Li8O(BO3)2 (P-1), element: Li
functional: r2SCAN meta-GGA
Eb of the most loosely bound Li atom: 3.91 eV
potential vs. Li metal for removing the least tightly bound Li atom: 3.91 V
partial atomic volume of the most easily extracted lithium atom: -0.7 Å3
ΔM_tot of the cell on removal of one Li atom: 1 μB